| Crystal | Symmetry | Method | Remark | E<sub>onset</sub> (direct absorption, α = 1/μm) [eV] | Theoretical energy difference ΔE (absorption onset minus band gap) [eV] | E<sub>onset</sub> (direct absorption, α = 10/μm) [eV] | 589 nm absorption coefficient due to k-conserving transitions [per μm] | Theoretical maximum power conversion efficiency of a 0.5 μm thick solar cell from direct absorption [%] |
|---|---|---|---|---|---|---|---|---|
| brannerite cadmium metavanadate | - | r2SCAN shifted to the HSE06 gap | - | 3.77 | 0.08 | 4.21 | 0.00 | 0.3 |
| scheelite-type samarium orthoarsenate | - | r2SCAN shifted to the HSE06 gap | 4f levels left out | 6.20 | 0.04 | 6.64 | 0.00 | 0.0 |
| Be<sub>2</sub>CsF<sub>8</sub>Sc | R-3 | r2SCAN shifted to the HSE06 gap | - | 8.55 | 0.01 | 9.57 | 0.00 | 0.0 |
| CsO<sub>19</sub>P<sub>5</sub>Ti<sub>3</sub> | Cm | r2SCAN shifted to the HSE06 gap | - | 4.78 | 0.14 | 4.87 | 0.00 | 0.0 |
| O<sub>15</sub>Sr<sub>5</sub>Ta<sub>4</sub> | P-3c1 | r2SCAN shifted to the HSE06 gap | - | 5.14 | 0.21 | 5.53 | 0.00 | 0.0 |
| Cs3BaCa2H9 | P-3m1 | r2SCAN shifted to the HSE06 gap | - | 3.78 | 0.02 | 4.29 | 0.00 | 0.3 |
| GdLaO<sub>8</sub>V<sub>2</sub> | I-4m2 | r2SCAN shifted to the HSE06 gap | - | 4.80 | 0.29 | 5.19 | 0.00 | 0.0 |
| KMoO2(PO4) | Fddd | r2SCAN shifted to the HSE06 gap | - | 4.55 | 0.17 | 5.04 | 0.00 | 0.0 |